Simulation summary

* free-standing (010) slab of antipolar orthorhombic (Pbca) HfO2 with 6 cation layers, Miller indices refer to a 10.0 × 5.2 × 5.0 Å cell, 2 O per 50 Å² cell on each surface replaced by 2 F each: one-shot HSE06 on r²SCAN+rVV10 orbitals and geometries (remark: this method missed its lab check; the k-mesh can miss a band edge) E_vac − E_VBM(bulk) averaged over both surfaces 9.12 eV
* a free-standing (100) film of 6 cation layers cut from cubic (fluorite, Fm-3m) CeO2, with 3 HF taken up on each face per 29 Å² cell: one-shot HSE06 on r²SCAN+rVV10 orbitals and geometries (remark: not checked against measurements; some molecules are loosely bound and turn easily; sensitive to the arrangement of H; the k-mesh can miss a band edge) ionisation energy (mean of both faces) 8.29 eV
* free-standing (100) slab of antipolar orthorhombic (Pbca) Hf0.5Zr0.5O2 with 6 cation layers, indexing cell 10.0 × 5.2 × 5.1 Å, Hf–Zr alternating-plane order, faces terminated with 1 × (2 N in place of 3 O) each per 27 Å² cell: r²SCAN+rVV10 (remark: the same calculation in HSE06 missed its lab check; the k-mesh can miss a band edge) ionization energy from the bulk VBM at the surface with the higher vacuum level 7.50 eV, ionization energy from the bulk VBM at the surface with the lower vacuum level 6.15 eV
* unsupported (101) nanosheet comprising 6 cationic layers of t-HfO2 (P42/nmc), indexed on a 3.6 × 3.6 × 5.2 Å cell, with 2 H2O taken up on each face, doped with 2 Gd for Hf and 1 O vacancy per 45 Å² cell, dopants in the outermost cation layer at the face with the lower vacuum level before doping: r²SCAN+rVV10 (remark: not checked against measurements; includes the doped film's leaving its phase; sensitive to the arrangement of H; the k-mesh can miss a band edge; 4f levels left out) ionization energy of the face with the higher pre-doping vacuum level 6.92 eV, ionisation energy at the face with the lower vacuum level before doping 3.66 eV, electron affinity of the surface that had the higher vacuum level before doping 4.20 eV, electron affinity on the side that had the lower vacuum level in the undoped film 0.94 eV, theoretical E_gap (counting any surface states) 2.7 eV
* a free-standing (101) film of 6 cation layers cut from anatase (I41/amd) TiO2, 2×1 cell, bare, doped with 1 Zn for Ti and 1 O vacancy per 39 Å² cell, dopants in the second cation layer: one-shot HSE06 on r²SCAN+rVV10 orbitals and geometries (remark: not checked against measurements; the k-mesh can miss a band edge) E_vac − E_VBM at the surface closest to the dopants 7.98 eV, ionisation energy of the far face 8.31 eV
* free-standing TiO2 in the rutile structure (P42/mnm, (110) slab, thickness = 6 cation layers), 2×1 cell, bare, 2 Sm on Ti sites and 1 O vacancy per 38 Å² cell, dopants in the middle layers: one-shot HSE06 on r²SCAN+rVV10 orbitals and geometries (remark: not checked against measurements; the k-mesh can miss a band edge; 4f levels left out) ionisation potential referenced to the higher of the two faces' vacuum levels 8.57 eV, ionization potential (IP) at the face with the lower vacuum level 8.12 eV
* free-standing ZrO2 slab (parent phase: polar orthorhombic Pca21, orientation: (010), cation layers: 2), c-axis polarization, substitution of 2 F for one O on both sides of the slab (2 per side, cell area 27 Å²): r²SCAN+rVV10 (remark: the same calculation in HSE06 missed its lab check; it may have no barrier to the lower form; only metastable; the k-mesh can miss a band edge) E_vac − E_VBM(bulk) averaged over both surfaces 9.89 eV
* self-standing CeO2(111) film of 6 cationic layers derived from the bulk Fm-3m fluorite structure, 1×2 cell, bare, 2 Y on Ce sites and 1 O vacancy per 102 Å² cell, dopants in the outermost cation layer: one-shot HSE06 on r²SCAN+rVV10 orbitals and geometries (remark: not checked against measurements; the k-mesh can miss a band edge) E_vac − E_VBM at the surface closest to the dopants 6.80 eV, ionisation energy of the far face 7.11 eV
* free-standing TiO2 in the rutile structure (P42/mnm, (001) slab, thickness = 10 cation layers), double-sided adsorption, 4 HF per side per (2×2) cell of 84 Å²: one-shot HSE06 on r²SCAN+rVV10 orbitals and geometries (remark: this method missed its lab check; sensitive to the arrangement of H; the k-mesh can miss a band edge) E_vac − E_VBM(bulk) averaged over both surfaces 8.20 eV
* a free-standing (001) film of 10 cation layers cut from rutile (P42/mnm) GeO2, 2×2 cell, with 4 HF taken up on each face per 78 Å² cell: one-shot HSE06 on r²SCAN+rVV10 orbitals and geometries (remark: not checked against measurements; sensitive to the arrangement of H; the k-mesh can miss a band edge) ionisation energy (mean of both faces) 8.69 eV, electron affinity averaged over both surfaces 4.69 eV, theoretical E_gap (counting any surface states) 4.0 eV
* a free-standing (001) film of 6 cation layers cut from monoclinic (P21/c) HfO2, 2×1 cell, bare, doped with 1 Al for Hf and 1 F for O per 53 Å² cell, dopants in the outermost cation layer: one-shot HSE06 on r²SCAN+rVV10 orbitals and geometries (remark: not checked against measurements; includes a lasting rearrangement of the host; the k-mesh can miss a band edge) E_vac − E_VBM at the surface closest to the dopants 8.78 eV, ionisation energy of the far face 8.17 eV, electron affinity (EA) at the face closest to the dopants 3.39 eV, χ (surface far from the dopants) 2.78 eV, theoretical E_gap (counting any surface states) 5.4 eV
* free-standing HfO2 slab (parent phase: polar orthorhombic Pca21, orientation: (111), cation layers: 6), polar axis c, with 1 × (OH⁻ added on the positive face and H⁺ added on the negative face), doped with 1 Ti for Hf per 45 Å² cell, dopants in the outermost cation layer at the polarization's positive face: one-shot HSE06 on r²SCAN+rVV10 orbitals and geometries (remark: not checked against measurements; sensitive to the arrangement of H; the k-mesh can miss a band edge) IP of the P+ surface 7.33 eV, IP (P⁻ surface) 6.75 eV, electron affinity of the positive polar surface 2.37 eV, electron affinity E_vac − E_C on the side with negative bound polarization charge 1.79 eV, theoretical E_gap (counting any surface states) 5.0 eV